First-principles data

With r²SCAN+rVV10, we obtain for the hexagonal MoSSe (0001) surface (P-6m2, #187) (terminated by Se over Mo and, on the other side, terminated by S over Mo) a mean E_surf of 0.20 J m⁻², a cleavage energy per unit area of 24.8 meV/Å^2 and a mean direction-averaged surface stress (tensile positive) of 0.0 N/m.
Calculations on the tetragonal NdNi2Sn2 (001) surface (P4/nmm, #129) (terminated by Nd over Sn and, on the other side, terminated by Ni over 2 Sn) with r²SCAN yield a mean E_surf of 1.29 J m⁻² and a mean direction-averaged surface stress (tensile positive) of -0.2 N/m.
With r²SCAN, we obtain for the tetragonal Ir2LaTi2 (001) surface (I4/mmm, #139) (terminated by La over Ir and, on the other side, terminated by Ir over 2 Ti) a mean E_surf of 1.52 J m⁻² and a mean direction-averaged surface stress (tensile positive) of 1.1 N/m.
Calculations on the tetragonal InScY14 (001) surface (P4/mmm, #123) (terminated by 4 Y over Y2ScIn and, on the other side, terminated by 4 Y over 4 Y and Y2ScIn) with r²SCAN yield a mean E_surf of 0.95 J m⁻² and a mean direction-averaged surface stress (tensile positive) of 0.4 N/m.
With r²SCAN, we obtain for the tetragonal CdCu2Se4Si (103) surface (I-42m, #121) (terminated by Cu over Se and, on the other side, terminated by Se over Si) a mean E_surf of 0.44 J m⁻² and a mean direction-averaged surface stress (tensile positive) of 0.3 N/m.
With r²SCAN, we obtain for the tetragonal Nb2PtRh (101) surface (I4/mmm, #139) (terminated by Rh over Nb and, on the other side, terminated by Nb over Pt) a mean E_surf of 2.71 J m⁻² and a mean direction-averaged surface stress (tensile positive) of 1.9 N/m.
Calculations on the hexagonal AgSiSm (0001) surface (P-62m, #189) (terminated by Sm3Si over Ag3Si2 and, on the other side, terminated by Ag3Si2 over Sm3Si) with r²SCAN yield a mean E_surf of 1.65 J m⁻² and a mean direction-averaged surface stress (tensile positive) of 1.1 N/m.
With r²SCAN, we obtain for the hexagonal F14Sr4Zn3 (11-20) surface (P-62m, #189) (terminated by 2 F over 2 F and Sr4F2 and, on the other side, terminated by F over F and 2 Zn) a mean E_surf of 0.65 J m⁻², a height of occupied surface states above the valence-band maximum (VBM) of 0.87 eV and a mean direction-averaged surface stress (tensile positive) of 0.4 N/m.
With r²SCAN, we obtain for the tetragonal Al6AuGaLa2 (100) surface (P4mm, #99) (terminated by LaAuAl3 over LaGaAl3 and, on the other side, terminated by LaGaAl3 over LaAuAl3) a mean E_surf of 1.10 J m⁻² and a mean direction-averaged surface stress (tensile positive) of 1.6 N/m.
Calculations on the rhombohedral Co2O6ScSn (11-20) surface (R3, #146) (terminated by 2 O over O and, on the other side, terminated by O over 2 O) with r²SCAN+U yield a mean E_surf of 1.70 J m⁻², a height of occupied surface states above the valence-band maximum (VBM) of 0.63 eV, an E_CBM − E_SS (lowest unoccupied surface state) of 0.26 eV and a mean direction-averaged surface stress (tensile positive) of 1.7 N/m.
With r²SCAN, we obtain for the monoclinic Ag2Ba6N (001) surface (P2_1/c, #14) (terminated by Ba over 2 Ag and, on the other side, terminated by 2 Ba over N, 2 Ba, Ba, 2 Ag, Ba and 2 Ba) a mean E_surf of 0.38 J m⁻² and a mean direction-averaged surface stress (tensile positive) of 0.3 N/m.
With r²SCAN, we obtain for the orthorhombic Al4IrNiSc2 (102) surface (Amm2, #38) (terminated by half a layer of Sc over Sc and Al and, on the other side, terminated by half a layer of Sc over Al) a mean E_surf of 1.80 J m⁻² and a mean direction-averaged surface stress (tensile positive) of 0.7 N/m.
With r²SCAN, we obtain for the tetragonal PtRuY2 (001) surface (P4/mmm, #123) (terminated by Y over Ru and, on the other side, terminated by Pt over Y) a mean E_surf of 1.72 J m⁻² and a mean direction-averaged surface stress (tensile positive) of -0.2 N/m.
With r²SCAN, we obtain for the orthorhombic MoWZr (110) surface (Imma, #74) (terminated by Zr over WMo and, on the other side, terminated by WMo over Zr) a mean E_surf of 3.12 J m⁻² and a mean direction-averaged surface stress (tensile positive) of 2.7 N/m.
With r²SCAN, we obtain for the orthorhombic CaIn4Pd (010) surface (Cmcm, #63) (terminated by 2 In over In and, on the other side, terminated by In over Ca) a mean E_surf of 0.83 J m⁻² and a mean direction-averaged surface stress (tensile positive) of 0.6 N/m.
Calculations on the (100) surface of WBe12 (I4/mmm) (ending in Be over Be and 4 Be and, on the other side, ending in WBe4 over Be) with r²SCAN yield a mean E_surf of 2.47 J m⁻² and a mean direction-averaged surface stress (tensile positive) of 1.5 N/m.
Calculations on the (111) surface of CsCl-type LuCd (Pm-3m) (ending in Cd over Lu and, on the other side, ending in Lu over Cd) with r²SCAN yield a mean E_surf of 1.33 J m⁻² and a mean direction-averaged surface stress (tensile positive) of 0.8 N/m.
Calculations on the monoclinic InO6Sr2W (011) surface (P2_1/c, #14) (terminated by half a layer of In over O) with r²SCAN+U yield a mean E_surf of 0.43 J m⁻², an E_CBM − E_SS (lowest unoccupied surface state) of 0.34 eV and a mean direction-averaged surface stress (tensile positive) of 1.0 N/m.
With r²SCAN, we obtain for the (111) surface of C15 ZrFe2 (Fd-3m) (ending in half a plane of Zr over Fe and, on the other side, ending in half a plane of Zr over 3 Fe) a mean E_surf of 2.52 J m⁻² and a mean direction-averaged surface stress (tensile positive) of 2.1 N/m.
With r²SCAN, we obtain for the (001) surface of ZrRh2Pt (P4/mmm) (ending in ZrPt over 2 Rh and, on the other side, ending in 2 Rh over ZrPt) a mean E_surf of 2.50 J m⁻² and a mean direction-averaged surface stress (tensile positive) of 2.0 N/m.
Calculations on the Heusler GaNi2Zr (100) surface (Fm-3m, #225) (terminated by ZrGa over 2 Ni and, on the other side, terminated by 2 Ni over ZrGa) with r²SCAN yield a mean E_surf of 2.12 J m⁻² and a mean direction-averaged surface stress (tensile positive) of 3.0 N/m.
Calculations on the (100) surface of YCoGa5 (P4/mmm) (ending in YCoGa2 over 3 Ga and, on the other side, ending in 3 Ga over YCoGa2) with r²SCAN yield a mean E_surf of 1.30 J m⁻² and a mean direction-averaged surface stress (tensile positive) of 1.8 N/m.
Calculations on the tetragonal AlCu2InTe4 (001) surface (I-4, #82) (terminated by half a layer of CuIn over 2 Te) with r²SCAN+rVV10 yield a mean E_surf of 0.63 J m⁻², an E_CBM − E_SS (lowest unoccupied surface state) of 0.82 eV and a mean direction-averaged surface stress (tensile positive) of 0.7 N/m.
With r²SCAN, we obtain for the (10-11) surface of Zn2SiO4 (R-3) (ending in O (out of ZnO) over Zn, Zn, O, Si, 2 O (out of 3 O) and 3 O and, on the other side, ending in O (out of 3 O) over Zn, Si, O, Zn (out of ZnO) and 2 O) a mean E_surf of 1.35 J m⁻², a height of occupied surface states above the valence-band maximum (VBM) of 0.79 eV and a mean direction-averaged surface stress (tensile positive) of -0.1 N/m.